Simulation summary

Calculations on ZnO:Mn (33.3 cat%), layered hexagonal structure with the layers fixed flat (stress-free, one quasi-random Zn32Mn16O48 cell) with PBEsol (remark: not checked against measurements) yield a cell length a of 3.473 Å and a c of 4.460 Å. Calculations on anatase TiO₂ with 4 Ti replaced by Sb and 1 Ti vacancy per 16 f.u. (lowest arrangement found, stress-free, space group P1, the ideal anatase cell's axes a ≤ b) with LDA (remark: not checked against measurements) yield an a-axis length of 3.784 Å, a unit-cell dimension b of 3.807 Å, a lattice constant c of 9.579 Å, a cell volume divided by the number of formula units of 34.50 Å3 and a largest deviation of α, β or γ from 90° of 0.2 deg. Calculations on AlN:Nd (4.17 cat%), layered hexagonal structure with the layers fixed flat (stress-free, one quasi-random Al46Nd2N48 cell) with r2SCAN (remark: not checked against measurements) yield a cell length a of 3.327 Å and a c of 4.236 Å. With LDA, we obtain for Zn+Sn co-substituted rocksalt GaN (cation-site fractions: 12.5% Zn, 12.5% Sn) (stress-free, one quasi-random Ga36Zn6Sn6N48 cell) (remark: not checked against measurements) a cell length a of 4.251 Å. With r2SCAN, we obtain for wurtzite AlN alloyed with Be and Ti at 4.17% and 4.17% of the cation sites, respectively (stress-free, one quasi-random Al44Be2Ti2N48 cell) (remark: not checked against measurements) a cell length a of 3.108 Å and a c of 4.962 Å. Calculations on Al₀.₇₅Sc₀.₂₅N in the flat-layer P6_3/mmc-type hexagonal structure (planarity imposed), cation sites 6.25% occupied by Si and 2.08% vacant for charge neutrality (clamped to the wurtzite phase's (0001) plane at -2% biaxial strain, one quasi-random Al32Sc12Si3N48 cell) with r2SCAN (remark: not checked against measurements) yield a cell length a of 3.151 Å and a c of 4.654 Å. Calculations on zincblende ZnO with 2.08% Sn and 2.08% charge-compensating vacancies on the cation sublattice (stress-free, one quasi-random Zn46SnO48 cell) with PBEsol (remark: not checked against measurements) yield a cell length a of 4.558 Å. Calculations on NaCl-type Al₀.₇₅Sc₀.₂₅N with calcium substituting for 2.08% of the cations and oxygen for 2.08% of the anions (stress-free, one quasi-random Al35Sc12CaN47O cell) with r2SCAN (remark: not checked against measurements) yield a cell length a of 4.194 Å. With r2SCAN, we obtain for Be+Sn co-substituted rocksalt GaN (cation-site fractions: 8.33% Be, 8.33% Sn) (stress-free, one quasi-random Ga40Be4Sn4N48 cell) (remark: not checked against measurements) a cell length a of 4.261 Å. Calculations on ZnO:Be (25 cat%), layered hexagonal structure with the layers fixed flat (clamped to the wurtzite phase's (0001) plane at +1% biaxial strain, one quasi-random Zn36Be12O48 cell) with LDA (remark: not checked against measurements) yield a cell length a of 3.085 Å and a c of 4.844 Å. Calculations on Rh₃Li in Imm2 with PBEsol yield a cell length a of 2.6396 Å, a unit cell dimension b of 8.5382 Å and a lattice constant c of 4.6247 Å. With r²SCAN+rVV10, we obtain for BaTiO₃ perovskite (1 Zn_Ti + 1 O vacancy per 8 f.u.) (lowest arrangement found, stress-free, space group Cm, pseudocubic axes a ≤ b ≤ c) (remark: not checked against measurements) an a-axis length of 3.989 Å, a unit-cell dimension b of 3.989 Å, a lattice constant c of 4.047 Å, a cell volume divided by the number of formula units of 64.40 Å3, a mean interoctahedral B–X–B bond angle of 172.7 deg and a largest deviation of α, β or γ from 90° of 0.1 deg.